Computed values

## monoclinic ZrO<sub>2</sub> (P2<sub>1</sub>/c, no. 14), La-Y pair (LaZr–YZr), charge -1, spin 1/2, about C1 symmetry, nucleus: Y with 7 O at 2.16 to 2.48 Å, part of the defect, 2.17 Å from the atom with the most spin
r²SCAN on HSE06 geometries results
remark: this charge is never the stable one
Voronoi spin population of the atom: -0.007 electrons

## 4H-SiC (P63mc), F on C's site next to vanadium (V, which isn't a vacancy) on Si's site, 4H polytype, charge 0, spin 1, on the hexagonal site of Si and the quasi-cubic site of C, about Cs symmetry, nucleus: Si with 4 C at 1.86 to 1.89 Å, 3.05 Å from the atom with the most spin, mean of 2 alike
r²SCAN on HSE06 geometries results
Voronoi spin population of the atom: 0.007 electrons

## c-Si, Bi-C pair (BiSi–CSi), charge 0, spin 1/2, about C3v symmetry, nucleus: Si with 3 Si at 2.33 to 2.34 Å and 1 Bi at 2.65 Å, 4.42 Å from the atom with the most spin, mean of 3 alike
DD-PBE0 on HSE06 geometries results
Voronoi spin population of the atom: 0.079 electrons

## monoclinic HfO<sub>2</sub>, C-Sc pair (CO–ScHf), charge +1, spin 1, on the O site with 3 Hf at a mean 2.08 Å, about C1 symmetry, nucleus: Hf with 7 O at 2.03 to 2.32 Å, 3.16 Å from the atom with the most spin
PBEsol on HSE06 geometries results
remark: the ground state is unsure
Voronoi spin population of the atom: 0.025 electrons

## wurtzite AlN (P63mc), Si on Al's site next to interstitial N, charge +1, spin 1/2, about Cs symmetry, nucleus: Si with 4 N at 1.70 to 1.76 Å, part of the defect, 1.7 Å from the atom with the most spin
DD-PBE0 on HSE06 geometries results
Voronoi spin population of the atom: 0.014 electrons

## zinc-blende GaAs (F-43m, no. 216), Ga-N pair (GaAs–NAs), charge -1, spin 1/2, about C1 symmetry, nucleus: Ga with 1 Ga at 2.45 Å and 3 As at 2.47 to 2.50 Å, 2.45 Å from the atom with the most spin
HSE06 results
Voronoi spin population of the atom: 0.069 electrons
PAW-sphere s spin population of the atom: 0.016 electrons
p-orbital spin population in the atom's PAW sphere: 0.044 electrons
integrated d spin density inside the atomic PAW sphere: 0.006 electrons